First-principles data

hexagonal V<sub>3</sub>Sb<sub>2</sub>Se<sub>3</sub> in P-62m, no. 189 (-1.2% uniaxial strain along [0001]) was studied in GGA-PBEsol, where its net magnetic moment μ equals 0.46 μB/atom.
SrFeCO2 in P4/mmm (-3% uniaxial strain along [001]) was studied in revTPSS, where its net magnetic moment μ equals 0.34 μB/atom.